Within LAK on r²SCAN geometries, an In atom (bonded to 5 O; to 6 O without the defect; 2.27 Å from the defect) at an O vacancy holding one H (charge +1; as H on metal; the missing O was bonded to 3 In and 1 Zn; nearest metals Zn at 1.8 Å, In at 2.2 Å, In at 2.3 Å, In at 2.8 Å and In at 2.9 Å) in amorphous In-Zn oxide (In:Zn = 1:1) (remark: such values missed their lab check, which had only other elements; a learned potential made the glass) is found to have a ¹¹⁵In quadrupolar coupling constant C_Q of -157 MHz. Within r2SCAN, an In atom (bonded to 5 O and 1 H; to 6 O without the defect; 2.11 Å from the defect) at interstitial H (charge -1; as H on metal; nearest metals Ga at 1.7 Å, In at 2.1 Å, Ga at 2.5 Å, Ga at 3.1 Å and Ga at 3.4 Å) in amorphous In-Ga oxide (In:Ga = 1:2) (remark: such values missed their lab check, which had only other elements; a learned potential made the glass; usually not the lowest form at this charge) is found to have a ¹¹⁵In quadrupolar coupling constant C_Q of -287 MHz and an electric field gradient asymmetry parameter of 0.39. Within HSE06 on r²SCAN geometries, an In atom (bonded to 6 O; 3.62 Å from the defect) at interstitial H (charge +1; as a hydroxyl; nearest metals In at 2.6 Å, In at 2.6 Å, In at 2.6 Å, In at 2.7 Å and In at 2.8 Å) in amorphous In2O3 (remark: such values missed their lab check, which had only other elements; a learned potential made the glass) is found to have a ¹¹⁵In quadrupolar coupling constant C_Q of 178 MHz. An In atom (bonded to 6 O; 3.07 Å from the defect) at interstitial H (charge +1; as a hydroxyl; nearest metals Zn at 2.4 Å, Zn at 2.4 Å, Zn at 2.6 Å, Zn at 2.6 Å and In at 2.6 Å) in amorphous In-Zn-O with In:Zn = 1:3 was studied in HSE06 on r²SCAN geometries (remark: such values missed their lab check, which had only other elements; a learned potential made the glass), where its ¹¹⁵In quadrupolar coupling constant C_Q equals 252 MHz. Within LAK on r²SCAN geometries, an In atom (with a share of the trapped electrons; neighbours O at 2.14, 2.14 and 2.17 Å; nearest metal Ga at 2.65 Å; 1.52 Å from the defect) at an O vacancy (charge 0; the missing O was bonded to 1 In and 2 Ga; nearest metals In at 1.5 Å, Ga at 1.6 Å, Ga at 2.4 Å, Zn at 2.7 Å and In at 3.4 Å) in amorphous oxide with a metal composition of In:Ga:Zn = 3:1:1 (remark: such values missed their lab check, which had only other elements; a learned potential made the glass) is found to have a ¹¹⁵In quadrupolar coupling constant C_Q of -381 MHz and an electric field gradient asymmetry parameter of 0.68. Within r²SCAN with semicore states, an In atom (bonded to 5 O at 2.06 to 2.30 Å) in amorphous oxide with a metal composition of In:Ga:Zn = 4:1:1 (defect-free, quenched sample 6) (remark: such values missed their lab check, which had only other elements; a learned potential made the glass) is found to have a ¹¹⁵In quadrupolar coupling constant C_Q of -309 MHz. Within LAK on r²SCAN geometries, an In atom (bonded to 6 O; 3.76 Å from the defect) at an O vacancy holding one H (charge +1; as H on metal; the missing O was bonded to 3 Ga; nearest metals Ga at 1.9 Å, Ga at 2.1 Å, Ga at 2.4 Å, Ga at 3.4 Å and Ga at 3.6 Å) in amorphous In-Ga oxide (In:Ga = 1:5) (remark: such values missed their lab check, which had only other elements; a learned potential made the glass; includes a lasting rearrangement of the glass) is found to have a ¹¹⁵In quadrupolar coupling constant C_Q of -131 MHz. An In atom (bonded to 6 O; 3.50 Å from the defect) at an O vacancy (charge 0; the missing O was bonded to 4 In; nearest metals In at 1.9 Å, In at 2.3 Å, In at 2.5 Å, In at 2.7 Å and Zn at 3.1 Å) in amorphous In-Zn oxide (In:Zn = 5:1) was studied in LAK on r²SCAN geometries (remark: such values missed their lab check, which had only other elements; a learned potential made the glass; it may ionize in a larger cell), where its ¹¹⁵In quadrupolar coupling constant C_Q equals -92 MHz. An In atom (bonded to 5 O; 3.96 Å from the defect) at an O vacancy holding one H (charge +1; as H on metal; the missing O was bonded to 2 In and 1 Ga; nearest metals In at 2.0 Å, Ga at 2.0 Å, In at 2.1 Å, Ga at 3.2 Å and Zn at 3.6 Å) in amorphous oxide with a metal composition of In:Ga:Zn = 2:1:2 was studied in LAK on r²SCAN geometries (remark: such values missed their lab check, which had only other elements; a learned potential made the glass; includes a lasting rearrangement of the glass; the sign means little, as η is near 1), where its ¹¹⁵In quadrupolar coupling constant C_Q equals -148 MHz. Within LAK on r²SCAN geometries, an In atom (bonded to 6 O at 2.09 to 2.33 Å) in amorphous In-Zn oxide (In:Zn = 2:1) (defect-free, quenched sample 3) (remark: such values missed their lab check, which had only other elements; a learned potential made the glass) is found to have a ¹¹⁵In quadrupolar coupling constant C_Q of 178 MHz. Within r2SCAN, an In atom (bonded to 5 O; 3.58 Å from the defect) at an O vacancy holding one H (charge -1; as H on metal; the missing O was bonded to 2 In, 1 Ga and 1 Zn; nearest metals In at 2.1 Å, Zn at 2.1 Å, Ga at 2.3 Å, In at 2.9 Å and Ga at 3.4 Å) in amorphous oxide with a metal composition of In:Ga:Zn = 2:3:1 (remark: such values missed their lab check, which had only other elements; a learned potential made the glass; it may ionize in a larger cell; metals trap two of the electrons, and in HSE06 such forms are almost never as stable as charge +1) is found to have a ¹¹⁵In quadrupolar coupling constant C_Q of -196 MHz and an electric field gradient asymmetry parameter of 0.62. Within LAK on r²SCAN geometries, an In atom (bonded to 5 O; to 6 O without the defect; 2.55 Å from the defect) at an O vacancy (charge +2; the missing O was bonded to 2 In and 1 Ga; nearest metals Ga at 2.0 Å, In at 2.3 Å, In at 2.6 Å, Ga at 2.9 Å and Ga at 3.7 Å) in amorphous In-Ga-O with In:Ga = 2:1 (remark: such values missed their lab check, which had only other elements; a learned potential made the glass) is found to have a ¹¹⁵In quadrupolar coupling constant C_Q of 239 MHz. An In atom (bonded to 6 O; 2.73 Å from the defect) at interstitial H (charge +1; as a hydroxyl; nearest metals Ga at 2.2 Å, In at 2.6 Å, In at 2.6 Å, In at 2.7 Å and In at 2.7 Å) in amorphous In-Ga oxide (In:Ga = 3:1) was studied in HSE06 on r²SCAN geometries (remark: such values missed their lab check, which had only other elements; a learned potential made the glass), where its ¹¹⁵In quadrupolar coupling constant C_Q equals -155 MHz. Within r2SCAN, an In atom (neighbours O at 2.17, 2.19, 2.20, 2.24 and 2.26 Å; H at 1.87 Å; nearest metal Ga at 3.15 Å; 1.87 Å from the defect) at an O vacancy with one H 2.2 Å away (charge -1; as H on metal; the missing O was bonded to 1 In and 2 Ga; the metals nearest to the vacant site are Ga at 1.0 Å, Ga at 1.8 Å, In at 2.7 Å, In at 3.0 Å and Zn at 3.4 Å) in amorphous oxide with a metal composition of In:Ga:Zn = 2:1:1 (remark: such values missed their lab check, which had only other elements; a learned potential made the glass; metals trap two of the electrons, and in HSE06 such forms are almost never as stable as charge +1) is found to have a ¹¹⁵In quadrupolar coupling constant C_Q of -166 MHz and an electric field gradient asymmetry parameter of 0.32. Within r²SCAN with semicore states, an In atom (bonded to 6 O at 2.10 to 2.32 Å) in amorphous In-Ga-Zn oxide (In:Ga:Zn = 1:4:1) (defect-free, quenched sample 4) (remark: such values missed their lab check, which had only other elements; a learned potential made the glass) is found to have a ¹¹⁵In quadrupolar coupling constant C_Q of 164 MHz. An In atom (bonded to 5 O at 2.09 to 2.20 Å) in amorphous oxide with a metal composition of In:Ga:Zn = 5:1:6 (defect-free, quenched sample 6) was studied in r²SCAN with semicore states (remark: such values missed their lab check, which had only other elements; a learned potential made the glass), where its ¹¹⁵In quadrupolar coupling constant C_Q equals -142 MHz. Within HSE06 on r²SCAN geometries, an In atom (bonded to 5 O and 1 H; to 6 O without the defect; 2.02 Å from the defect) at an O vacancy holding one H (charge +1; as H on metal; the missing O was bonded to 1 In, 1 Ga and 1 Zn; nearest metals Ga at 1.7 Å, In at 2.0 Å, Zn at 3.2 Å, Ga at 3.2 Å and In at 3.7 Å) in amorphous oxide with a metal composition of In:Ga:Zn = 3:2:1 (remark: such values missed their lab check, which had only other elements; a learned potential made the glass; includes a lasting rearrangement of the glass) is found to have a ¹¹⁵In quadrupolar coupling constant C_Q of 235 MHz. An In atom (bonded to 5 O and 1 H; to 5 O without the defect; 1.96 Å from the defect) at interstitial H (charge -1; as H on metal; nearest metals In at 2.0 Å, In at 2.0 Å, Zn at 2.6 Å, Zn at 3.0 Å and Ga at 3.2 Å) in amorphous oxide with a metal composition of In:Ga:Zn = 5:1:3 was studied in r2SCAN (remark: such values missed their lab check, which had only other elements; a learned potential made the glass; usually not the lowest form at this charge), where its ¹¹⁵In quadrupolar coupling constant C_Q equals 155 MHz and its electric field gradient asymmetry parameter equals 0.85. An In atom (bonded to 6 O; 2.66 Å from the defect) at an O vacancy with two H 2.2 and 4.7 Å away (charge +2; as one H on metal and a hydroxyl; the missing O was bonded to 2 In, 1 Ga and 1 Zn; the metals nearest to the vacant site are Zn at 2.0 Å, Ga at 2.1 Å, In at 2.5 Å, In at 2.9 Å and Ga at 3.2 Å) in amorphous oxide with a metal composition of In:Ga:Zn = 1:2:1 was studied in r2SCAN (remark: such values missed their lab check, which had only other elements; a learned potential made the glass), where its ¹¹⁵In quadrupolar coupling constant C_Q equals 164 MHz and its electric field gradient asymmetry parameter equals 0.36. Within r2SCAN, an In atom (bonded to 6 O; 3.77 Å from the defect) at an O vacancy with one H 4.4 Å away (charge +1; as H on metal; the missing O was bonded to 2 Ga and 1 Zn; the metals nearest to the vacant site are Ga at 1.8 Å, Ga at 2.0 Å, Zn at 2.7 Å, Zn at 2.9 Å and Zn at 3.2 Å) in non-crystalline InGaZnO4 formed by cooling at 3 kelvin per picosecond (remark: such values missed their lab check, which had only other elements; a learned potential made the glass) is found to have a ¹¹⁵In quadrupolar coupling constant C_Q of -200 MHz and an electric field gradient asymmetry parameter of 0.67. Within LAK on r²SCAN geometries, an In atom (bonded to 6 O; 3.98 Å from the defect) at an O vacancy (charge +2; the missing O was bonded to 3 In and 1 Ga; nearest metals In at 2.2 Å, In at 2.3 Å, In at 2.5 Å, Ga at 2.6 Å and Ga at 3.1 Å) in amorphous oxide with a metal composition of In:Ga:Zn = 2:1:3 (remark: such values missed their lab check, which had only other elements; a learned potential made the glass) is found to have a ¹¹⁵In quadrupolar coupling constant C_Q of 197 MHz. An In atom (bonded to 5 O; 3.94 Å from the defect) at an O vacancy (charge 0; the missing O was bonded to 4 In; nearest metals In at 1.8 Å, In at 2.0 Å, In at 2.4 Å, In at 2.7 Å and In at 3.9 Å) in amorphous In-Ga-Zn oxide (In:Ga:Zn = 10:1:1) was studied in r2SCAN (remark: such values missed their lab check, which had only other elements; a learned potential made the glass), where its ¹¹⁵In quadrupolar coupling constant C_Q equals -136 MHz and its electric field gradient asymmetry parameter equals 0.63. An In atom (bonded to 5 O; to 6 O without the defect; 3.68 Å from the defect) at interstitial H (charge -1; as a hydroxyl; nearest metals In at 2.4 Å, Ga at 2.4 Å, Ga at 2.5 Å, Ga at 2.8 Å and Ga at 3.1 Å) in amorphous In-Ga-O with In:Ga = 1:1 was studied in r2SCAN (remark: such values missed their lab check, which had only other elements; a learned potential made the glass; it may ionize in a larger cell; metals trap two of the electrons, and in HSE06 such forms are almost never as stable as charge +1), where its ¹¹⁵In quadrupolar coupling constant C_Q equals -249 MHz and its electric field gradient asymmetry parameter equals 0.54. Within HSE06 on r²SCAN geometries, an In atom (bonded to 5 O; 3.31 Å from the defect) at an O vacancy (charge +2; the missing O was bonded to 1 In and 3 Zn; nearest metals Zn at 2.0 Å, Zn at 2.2 Å, Zn at 2.5 Å, In at 2.6 Å and In at 3.3 Å) in amorphous In-Zn oxide (In:Zn = 1:5) (remark: such values missed their lab check, which had only other elements; a learned potential made the glass) is found to have a ¹¹⁵In quadrupolar coupling constant C_Q of -161 MHz.